We ran ωB97M-V//ωB97X-D3(BJ) on the reactant complex of the gas-phase ligand exchange Cu(hfac)(cod) + AlH3 → CuH(cod) + AlH2(hfac) (singlet; cod: 1,5-cyclooctadiene, hfac: hexafluoroacetylacetonate) (remark: not checked against measurements) and found that its enthalpy change from the free reactants at 298 K is -70.8 kJ/mol.
We ran ωB97M-V//ωB97X-D3(BJ) on the product complex of the gas-phase protolysis Ni(EtCp)2 + CH3OH → Ni(CH3O)(EtCp) + EtCpH (triplet; EtCpH: 1-ethylcyclopentadiene) (remark: not checked against measurements) and found that its enthalpy change from the free reactants at 298 K is 49.5 kJ/mol.
We ran r2SCAN-D4//ωB97X-D3(BJ) on a gas-phase ligand-exchange intermediate (reactants Al(C2H5)F2 + Zn(C2H5)2, products Al(C2H5)2F + Zn(C2H5)F) (singlet state, after bond formation but before bond cleavage) (remark: not checked against measurements) and found that its enthalpy change from the free reactants at 298 K is -81.9 kJ/mol.
When the reactant complex of the gas-phase oxidative addition RhCl(CO) + SiHCl3 → RhH(SiCl3)Cl(CO) (triplet) is calculated with ωB97M-V//ωB97X-D3(BJ) (remark: not checked against measurements), the enthalpy change from the free reactants at 298 K is -43.2 kJ/mol.
We ran PBE0-D3(BJ)//ωB97X-D3(BJ) on the post-reaction complex of the gas-phase protolysis MoCl4F + HF → MoCl3F2 + HCl (in the doublet electronic state) (remark: not checked against measurements) and found that its enthalpy change from the free reactants at 298 K is -26.3 kJ/mol.
We ran r2SCAN-D4//ωB97X-D3(BJ) on the product complex of the gas-phase reaction CoCp2 + SiF(OSiH3)3 → CoCpF + Si(OSiH3)3(cyclo[CHCHCHCHCH]) (doublet; second reactant: a molecular model of a fluoride; surface modeled: silica) (remark: not checked against measurements) and found that its enthalpy change from the free reactants at 298 K is 126.1 kJ/mol.
We ran ωB97M-V//ωB97X-D3(BJ) on the product adduct Sn(N(CH3)2)Cl3···Al(N(CH3)2)2Cl of the gas-phase ligand exchange between SnCl4 and Al(N(CH3)2)3 (in the singlet electronic state) (remark: not checked against measurements) and found that its enthalpy change from the free reactants at 298 K is -198.5 kJ/mol.
We ran PW6B95-D3(BJ)//ωB97X-D3(BJ) on the pre-reaction complex of the gas-phase ligand exchange MoBr4 + SiH(CH3)3 → MoHBr3 + SiBr(CH3)3 (triplet electronic state) (remark: not checked against measurements) and found that its enthalpy change from the free reactants at 298 K is -41.7 kJ/mol.
We ran ωB97M-V//ωB97X-D3(BJ) on the entrance-channel complex of the gas-phase HfF4 + CH3CH2OH → Hf(CH3CH2O)F3 + HF protolysis (in the singlet electronic state) (remark: not checked against measurements) and found that its enthalpy change from the free reactants at 298 K is -93.0 kJ/mol.
When an intermediate of the gas-phase ligand exchange Rh(acac)(cod) + SiCl4 → Rh(cod)Cl + SiCl3OC(CH3)(CHC(CH3)(O)) (singlet, with both the old and the new bonds; acac: acetylacetonate, cod: 1,5-cyclooctadiene) is calculated with PBE0-D3(BJ)//ωB97X-D3(BJ) (remark: not checked against measurements), the enthalpy change from the free reactants at 298 K is 24.2 kJ/mol.
When an intermediate of the gas-phase ligand exchange ZrF4 + BCl3 → ZrClF3 + BCl2F (singlet, with both the old and the new bonds) is calculated with ωB97M-V//ωB97X-D3(BJ) (remark: not checked against measurements), the enthalpy change from the free reactants at 298 K is -50.5 kJ/mol.
We ran PBE0-D3(BJ)//ωB97X-D3(BJ) on the reactant complex of the gas-phase abstraction Nb(CH3)3Cl2 + CH3 → Nb(CH3)3Cl + CH3Cl (doublet) (remark: not checked against measurements) and found that its enthalpy change from the free reactants at 298 K is 0.7 kJ/mol.
We ran r2SCAN-D4//ωB97X-D3(BJ) on an intermediate of the gas-phase ligand exchange WBr5 + Al(CH3)2Cl → WBr4Cl + Al(CH3)2Br (doublet, with both the old and the new bonds) (remark: not checked against measurements; strong spin-orbit coupling is left out) and found that its enthalpy change from the free reactants at 298 K is -89.5 kJ/mol.
We ran PW6B95-D3(BJ)//ωB97X-D3(BJ) on the product complex of the gas-phase ligand exchange Hf(N(CH3)2)3Cp + Si2H6 → HfH(N(CH3)2)2Cp + CH3N(CH3)SiH2SiH3 (in the singlet electronic state) (remark: not checked against measurements) and found that its enthalpy change from the free reactants at 298 K is -0.7 kJ/mol.
When the reactant complex of the gas-phase protolysis In(CH3)3 + CH3CH(CH3)OH → In(CH3CH(CH3)O)(CH3)2 + CH4 (singlet) is calculated with ωB97M-V//ωB97X-D3(BJ) (remark: not checked against measurements), the enthalpy change from the free reactants at 298 K is -53.2 kJ/mol.
When the reactant complex of the gas-phase oxidative addition IrH(PF3)3 + CH3CH2I → IrH(C2H5)I(PF3)3 (singlet) is calculated with ωB97M-V//ωB97X-D3(BJ) (remark: not checked against measurements), the enthalpy change from the free reactants at 298 K is -79.9 kJ/mol.
When the reactant complex of the gas-phase ligand exchange NbBr5 + SiH(CH3)3 → NbHBr4 + SiBr(CH3)3 (singlet) is calculated with ωB97M-V//ωB97X-D3(BJ) (remark: not checked against measurements), the enthalpy change from the free reactants at 298 K is -47.0 kJ/mol.
When the reactant complex of the gas-phase ligand exchange Sn(N(CH3)2)4 + Al(CH3)3 → Sn(N(CH3)2)3(CH3) + Al(N(CH3)2)(CH3)2 (in the singlet electronic state) is calculated with PW6B95-D3(BJ)//ωB97X-D3(BJ) (remark: not checked against measurements), the enthalpy change from the free reactants at 298 K is -112.9 kJ/mol.
We ran PW6B95-D3(BJ)//ωB97X-D3(BJ) on the reactant complex of the gas-phase ligand exchange MoH2(EtCp)2 + Zn(C2H5)2 → MoH(C2H5)(EtCp)2 + ZnH(C2H5) (in the singlet electronic state) (remark: not checked against measurements) and found that its enthalpy change from the free reactants at 298 K is -55.7 kJ/mol.
When the reactant complex of the gas-phase protolysis MoBr4 + (CH3)3CNH2 → Mo((CH3)3CNH)Br3 + HBr (triplet) is calculated with PBE0-D3(BJ)//ωB97X-D3(BJ) (remark: not checked against measurements), the enthalpy change from the free reactants at 298 K is -101.0 kJ/mol.
When the reactant complex for gas-phase oxidative addition of H2O to Mo(CH2CHCHCH2)2 to give MoH(CH2CHCHCH2)2(OH) (triplet electronic state) is calculated with PW6B95-D3(BJ)//ωB97X-D3(BJ) (remark: not checked against measurements), the enthalpy change from the free reactants at 298 K is -24.9 kJ/mol.
When an intermediate of the gas-phase ligand exchange Ni(CH2CHCH2)Cp + Al(C2H5)3 → Ni(C2H5)Cp + Al(CH2CHCH2)(C2H5)2 (singlet state, after bond formation but before bond cleavage) is calculated with r2SCAN-D4//ωB97X-D3(BJ) (remark: not checked against measurements), the enthalpy change from the free reactants at 298 K is -18.3 kJ/mol.
When the pre-abstraction complex for Zn(C2H5)2 + Cl → Zn(CH3CH)(C2H5) + HCl (gas phase) (in the doublet electronic state) is calculated with PW6B95-D3(BJ)//ωB97X-D3(BJ) (remark: not checked against measurements), the enthalpy change from the free reactants at 298 K is -212.9 kJ/mol.
We ran PBE0-D3(BJ)//ωB97X-D3(BJ) on the pre-reaction complex of the gas-phase ligand exchange AlF3 + GeH4 → AlHF2 + GeH3F (in the singlet electronic state) (remark: not checked against measurements) and found that its enthalpy change from the free reactants at 298 K is -35.0 kJ/mol.
We ran PBE0-D3(BJ)//ωB97X-D3(BJ) on the product complex of the gas-phase ligand exchange Co(Me-amd)2 + AlCl3 → Co(Me-amd)Cl + Al(Me-amd)Cl2 (quartet; Me-amd: N,N'-dimethylacetamidinate) (remark: not checked against measurements) and found that its enthalpy change from the free reactants at 298 K is -280.1 kJ/mol.
We ran r2SCAN-D4//ωB97X-D3(BJ) on the entrance-channel complex of the gas-phase W(CH3)6 + CH3 → W(CH2)(CH3)5 + CH4 abstraction (in the doublet electronic state) (remark: not checked against measurements) and found that its enthalpy change from the free reactants at 298 K is -0.6 kJ/mol.
When the reactant complex of the gas-phase protolysis MoO2I2 + (CH3)2NNH2 → MoO2(CH3N(CH3)NH)I + HI (singlet) is calculated with ωB97M-V//ωB97X-D3(BJ) (remark: not checked against measurements), the enthalpy change from the free reactants at 298 K is -76.7 kJ/mol.
We ran PBE0-D3(BJ)//ωB97X-D3(BJ) on the entrance-channel complex of the gas-phase HfF4 + SiCl3 → HfF3 + SiCl3F abstraction (in the doublet electronic state) (remark: not checked against measurements; strong spin-orbit coupling is left out) and found that its enthalpy change from the free reactants at 298 K is -17.0 kJ/mol.
When an intermediate of the gas-phase ligand exchange Hf(N(CH3)2)4 + BCl3 → Hf(N(CH3)2)3Cl + BCl2N(CH3)2 (singlet state, after bond formation but before bond cleavage) is calculated with PBE0-D3(BJ)//ωB97X-D3(BJ) (remark: not checked against measurements), the enthalpy change from the free reactants at 298 K is -192.1 kJ/mol.
When the product complex of the gas-phase protolysis NiCp(NO) + HI → NiI(NO) + CpH (in the singlet electronic state) is calculated with ωB97M-V//ωB97X-D3(BJ) (remark: not checked against measurements; spin-contaminated), the enthalpy change from the free reactants at 298 K is -37.1 kJ/mol.
We ran ωB97M-V//ωB97X-D3(BJ) on the pre-abstraction complex for Ta(CH3O)5 + Cl → Ta(CH3O)4(HCHO) + HCl (gas phase) (in the doublet electronic state) (remark: not checked against measurements) and found that its enthalpy change from the free reactants at 298 K is -88.8 kJ/mol.
We ran PBE0-D3(BJ)//ωB97X-D3(BJ) on the product complex for the gas-phase ligand-exchange reaction MoCl4 + Al(C2H5)3 → Mo(C2H5)Cl3 + Al(C2H5)2Cl (triplet electronic state) (remark: not checked against measurements) and found that its enthalpy change from the free reactants at 298 K is -184.2 kJ/mol.